antiferrodistortive strontium titanate, Tc at the Ti position (Tc_Ti), charge 0, spin 3/2, about C1 symmetry, nucleus: Ti with 6 O at 1.88 to 2.05 Å, 3.9 Å from the atom with the most spin, mean of 3 alike by DD-PBE0 on HSE06 geometries (remark: hardly checked against measurements for such a metal; some of the distortion may be the host's own) → isotropic hyperfine parameter a for ⁴⁷Ti 0.90 MHz, axial component of the ⁴⁷Ti hyperfine tensor, (A∥ − a_iso)/2 -0.07 MHz